Simulation summary

When Mo at the Ru position in B2 RuV (Pm-3m) (site fraction 1/16) is calculated with HSEsol, the near-Fermi-level density of states (DOS, window half-width ≈ 0.4 eV) is 0.723 states/eV per atom.

We ran HSE06 on Ga at the B position in Ni2B (dinickel boride) (I4/mcm) (site fraction 1/8) and found that its near-Fermi-level density of states (DOS, window half-width ≈ 0.4 eV) is 0.378 states/eV per atom.